Calculated properties

BEEF-vdW on rescaled rev-vdW-DF2 geometries gives Rh substituting for one Mo atom at a depth of 4.6 Å in Si-terminated hexagonal MoSi2(10-11) (remark: the same calculation in rev-vdW-DF2 missed its lab check on pure metals) a substitution energy of Rh for Mo relative to bulk Rh and bulk Mo of 0.39 eV. r²SCAN+rVV10 on rescaled rev-vdW-DF2 geometries gives sulfur replacing one silicon atom 0.5 Å beneath the C54-phase TiSi2(131) surface terminated by silicon and titanium (unit cell with a < b < c) (remark: the same calculation in rev-vdW-DF2 missed its lab check on pure metals; run without spin, though it may be magnetic) a ΔE for host + H2S(g) → host with S replacing one Si + H2(g) + Si(s) of -0.82 eV and a solute segregation energy (zero at the corresponding site 4.6 Å deep, negative where this site is more stable) of -0.57 eV. rev-vdW-DF2 gives Pd in place of one N atom 2.1 Å below the TiN(100) surface (remark: this method missed its lab check on pure metals) an energy to substitute Pd for N, with Pd from Pd(s) and N released as gaseous NH3 minus 3/2 H2 of 6.17 eV and a solute segregation energy (zero at the corresponding site 4.3 Å deep, negative where this site is more stable) of -0.09 eV. RPBE on rescaled rev-vdW-DF2 geometries predicts that a single Sc-for-Al substitution 4.3 Å under the mixed Al–Rh termination of RhAl(110) (remark: the same calculation in rev-vdW-DF2 missed its lab check on pure metals) has a substitution energy of Sc for Al relative to bulk Sc and bulk Al of 0.23 eV.